Simulation summary

At the HSE level, a copper atom occupying an yttrium lattice site in C-type Y2O3 (+1 charge state, spin-1/2, at the Y site with 6 O neighbors at an average distance of 2.28 Å, near-C1 symmetry) shows a total spin population on the Cu atoms of 0.00 electrons, a total spin population on the O atoms of 1.03 electrons and a total spin population on the Y atoms of -0.03 electrons.
According to r²SCAN, Ca at the Σ7 (321)[-111] symmetric tilt grain boundary in bcc Mo (one solute atom per 0.93 nm²) (remark: not checked against measurements) has an E_seg^FS (substitutional site in bulk Mo → as-cleaved surface site, negative = bound) of -3.32 eV.
At the harmonic transition-state theory on optB88-vdW//rev-vdW-DF2 level, the reaction Ni(CH2CHCH2)2* → Ni(CH2CHCH2)* + CH2CHCH2* on Si-terminated NiSi2(111) precovered with 15.6 Ni per nm² (1.15 nm² cell) (remark: the same calculation in rev-vdW-DF2 missed its lab check on clean surfaces' barriers; an adsorbed state may be short-lived; an earlier saddle may be higher) shows a log10 of the forward rate coefficient in s⁻¹ at 200 °C of 13.0, a log10 of the forward rate coefficient in s⁻¹ at 300 °C of 13.1 and a log10 of the forward rate coefficient in s⁻¹ at 400 °C of 13.1.
At the PBE0-D3(BJ)/SMD//B3LYP-D4 level, aqueous Si-Br hydrolysis on post-halogen-etch Si (Si(SiH3)3-Br cluster) with H3O⁺ as the acid (6 additional explicit water molecules, 1 M etchant, associative mechanism) (remark: this method missed its lab check; probably too high, as the hydronium must stay beside the bond) shows a Gibbs free energy barrier at 25 °C (largest rise from the reactants or any preceding minimum) of 39.9 kJ mol⁻¹ and a per-bond log10 TST rate (rate in s⁻¹) for 1 M etchant at T = 25 °C of 5.8.
At the r²SCAN level, a freestanding 3.1-nm-thick (111)-oriented thin film of Cu (Fm-3m, cubic) (15 atomic planes, ordered array of 9 O adatoms per nm² on the upper surface, at 300 K, current flow in the [10-1] direction, resolved by projecting onto atom-centered spheres) (remark: magnetic here, unlike the bulk, perhaps spuriously; functionals differ widely on its moments) shows a layer-resolved ballistic conductance fraction (layer 6 from the top) of 6.7 %, a layer-resolved ballistic conductance fraction (layer 7 from the top) of 6.6 %, a layer-resolved ballistic conductance fraction (layer 8 from the top) of 6.7 %, a layer-resolved ballistic conductance fraction (layer 9 from the top) of 6.7 %, a layer-resolved ballistic conductance fraction (layer 10 from the top) of 6.6 % and a layer-resolved ballistic conductance fraction (layer 11 from the top) of 6.7 %.
According to r²SCAN+rVV10, initially clean Cu2O(111) with 7.3 nm⁻² of O replaced, each by 2 Cl (surface unit cell of 1.24 nm²) (remark: a rebuilt layer, which a real surface needn't reach) has an avg. Bader partial charge prior to modification, surface Cu binding 1 added Cl of 0.52 e, a post-modification mean Bader charge of surface Cu bound to 1 added Cl of 0.56 e, a mean length of the intact back bonds to Cu, O before the modification (surface Cu bonded to 1 Cl of the added atoms) of 2.611 Å and a mean length of the intact back bonds to Cu, O after the modification (surface Cu bonded to 1 Cl of the added atoms) of 2.675 Å.
At the LC-ωPBE level, a near-interface Si dangling bond with two Si and one Ge back-bonds at SiO2 on Si-strained Si0.5Ge0.5(001) (0.8 Å into the Si0.5Ge0.5 from interface 2, total charge 0, reaction: Si• + HCl → Si-Cl + H) (remark: one path at one site in one model; not checked against measurements) shows a ΔE(∞), reactants and products each at infinite separation of 1.10 eV.
At the r²SCAN level, Cl_O in amorphous In-Ga-Zn-O (In:Ga:Zn = 3:1:1) (on O site, pre-defect bond distances to Ga/In/In = 1.83/2.07/2.20 Å) (remark: a learned potential made the glass; not checked against measurements; one site in one model; includes a lasting rearrangement of the glass) shows a reaction energy for filling the oxygen vacancy with ½Cl2 (charge state 0 → +1, Fermi level at the CBM, negative if favorable) of -2.59 eV and a reaction energy for filling the oxygen vacancy with ½Cl2 (charge state +2 → +1, Fermi level at the CBM, negative if favorable) of -2.32 eV.
According to PW6B95-D3(BJ)//ωB97X-D3(BJ), the metathesis reaction ScBr3 + SiF4 → ScBr2F + SiBrF3 in the gas phase (remark: not checked against measurements; the saddle lies below the separated products; part of the path wasn't followed, so the barrier may be higher) has a ΔH‡(298 K) from separated reactants on the singlet surface of 6.4 kJ mol⁻¹.
According to r²SCAN+rVV10, the band of the antisymmetric C-H stretch of CH3 bonded to N (mixed with the symmetric C-H stretch of CH3 bonded to C; the lower in wavenumber of 2 such; one mode per cell) at the reacting site after the step O-H* + (O)2Hf(NEtMe)2* → (O)3Hf(NEtMe)* + HNEtMe (earlier: Hf(NEtMe)4 binds at O-H and loses NEtMe as HNEtMe, then the grafted group loses NEtMe as HNEtMe to another O-H) on OH-terminated amorphous SiO2 (4.1 OH nm⁻²) (1.5 nm² supercell) (remark: not checked against measurements; one small patch, and a learned potential made the glass; the product may have lower forms) has an integrated IR absorption intensity per cell, polarised along the surface normal of 0.5 km/mol.
According to LC-ωPBE-D3(BJ)/SMD//B3LYP-D4 with no outer waters, the aqueous conversion of [Fe(C5H8NO4)(OH)(H2O)3]⁺ (octahedral, sextet, ligand bound by 1 amine N and 1 carboxyl O, protonated at carboxyl O) to [Fe(C5H8NO4)(OH)(H2O)4]⁺ (octahedral, sextet, ligand bound by 1 carboxyl O, protonated at amine N) (balanced by liquid water; ligand, in any protonation state: L-glutamate) (remark: not checked against measurements) has a standard Gibbs energy difference (products − reactants) at 25 °C of 17.4 kJ mol⁻¹.
According to GGA-PBEsol, a single Co adatom on Ru(0001) with Mg in a quarter of its top layer (remark: not checked against measurements; the added element's arrangement is assumed) has an Ed (hopping, easiest direction) of 1.425 eV and an activation barrier for atomic exchange between the adatom and the surface layer of 1.748 eV.